Calculated properties

According to HLE17, SiCl3 (space group R-3) (under biaxial strain of -2.4% in the (0001) plane, other dimensions fixed) has a computed band gap of 6.0 eV.